Calculated properties

Q: What does DFT-LDA give for a bilayer of α-In2Se3-type In2S3 (fourfold side up) on α-In2Se3-type In2S3 (fourfold side down) in AbBcA AcBbA stacking (at +2% biaxial strain, sites lettered from the bottom, anions in capitals) (remark: not checked against measurements)?
A: The ΔE vs. AbBcA BaCcB stacking is 99.90 meV per unit cell and the interlayer gap Δz between the interfacial atomic planes is 3.665 Å.